CuAlSiSe4 (No. 82) by HSE12 → lowest optical phonon at the zone centre (negative if imaginary) 74.33 cm⁻¹
Pt3Ni2In (No. 123) by LDA (remark: doubtful: the cells may be in different spin or electronic states, so their differences needn't come from the stated change) → density of states within about 0.2 eV of the Fermi level 1.226 states/eV per atom
ordered Zr0.5Ti0.5CoSi (No. 74) by PBEsol+DMFT → largest lasting moment of a d shell in the paramagnet 0.200 μB, largest instantaneous moment of a d shell 1.619 μB, mass enhancement of the quasiparticles 1.232
ordered In0.875Al0.125P (No. 216) by LDA → energy of formation -0.26 eV/atom